DFT results

| compound | case | functional | remark | result |
|---|---|---|---|---|
| AlN(10-10), with one NH2 on each top Al and one H on each top N | Al atom (bonded to 3 C, and to N of the surface) of intact adsorbed AlMe3, coverage 1.08 per nm² | PBEsol ΔSCF on r2SCAN+rVV10 geometries | not checked against measurements | Al 2p3/2 binding energy shift relative to Al bonded to 3 C in gas-phase trimethylaluminum -3.16 eV |
| bare α-Al2O3 (0001) substrate | surface Al atom (bonded to 3 O, and to O of the adsorbate; 0.3 Å above the adsorbate-free surface's top heavy atom; one of 3 alike) beside intact adsorbed Ti(OMe)4, 0.73 nm⁻² coverage | HSE06 ΔSCF on r2SCAN+rVV10 geometries | its lab check passed, but had no case like this | EB(Al 2p3/2) − EB(substrate Al 2p3/2) -0.07 eV |